DFT results

[HSE06 (relaxed in HSE06)] an O vacancy in amorphous InGaZnO4, mean over sites (remark: a learned potential made the glass; not checked against measurements; the RPA puts such levels lower in energy; some of its traps are shallow in r2SCAN, and may ionise in a larger cell): (0/2+) thermodynamic transition level below the conduction band edge = -0.09 eV, position of the +2/0 charge-state transition below the conduction band bottom, once each charge state has taken any downhill hop = -0.21 eV, trap depth of ε(+2/0) below the CBM, no hop between the two charge states = 0.05 eV